Q: What does HSE06+D3(BJ) give for AsPO2F6 (space group P-1) (at 8 GPa) (remark: without LO-TO splitting)?
A: The highest-frequency Γ mode without LO–TO splitting is 1242 cm⁻¹.

Task: estimate the vdW-DF2 result for Zn2AgNi2Ca (space group P-3m1, No. 164) (remark: without LO-TO splitting).
Answer: highest-frequency Γ mode without LO–TO splitting 185 cm⁻¹